First-principles data

Ca2CrMoO8 in I-4m2 by PBEsol+U (remark: doubtful: it includes the strain energy of another functional's geometry) => mixing energy relative to CaCrO4 and CaMoO4 in the I41/amd structure 0.143 meV per atom